First-principles data

rev-vdW-DF2 gives the reaction CHNH* → CNH* + H* on Ru(0001) (remark: not checked against measurements) a reaction energy for separately adsorbed reactants and products of 0.05 eV. rev-vdW-DF2//r2SCAN+rVV10 predicts that the reaction NH3(g) → NH2* + H* (dissociative adsorption) at neighbouring atoms of two dimers in one row (bare Si and bare Si) on bare silicon (001) wafer surface, 2×1 reconstructed (cell cross-section 2.36 nm² parallel to the surface) (remark: not checked against measurements; the path was followed in a higher electronic state) has an overall reaction energy, from the separated reactants to the product of -1.76 eV.